DFT results

r²SCAN molecular dynamics gives the recoil ejection of Cl from the surface of pristine Mo(100) after an uptake of 1.3 Cl atoms nm⁻² (PKA: outermost Cl with 2 Cl–Mo bonds to the surface, E_PKA = 4.892 eV, direction: outward normal, cell: 0.79 nm², temperature: 0 K, one trajectory) (remark: the fragment may still share charge with the slab where its flight was stopped) a kinetic energy of the chlorine atom's motion normal to the surface at 10.19 fs into the trajectory of 4.20 eV, a kinetic energy of the chlorine atom's motion normal to the surface at 22.19 fs into the trajectory of 3.11 eV, a kinetic energy of the chlorine atom's motion normal to the surface at 36.3 fs into the trajectory of 2.20 eV, a kinetic energy of the chlorine atom's motion normal to the surface at 50.09 fs into the trajectory of 1.65 eV and a kinetic energy of the chlorine atom's motion normal to the surface at 69.33 fs into the trajectory of 1.23 eV.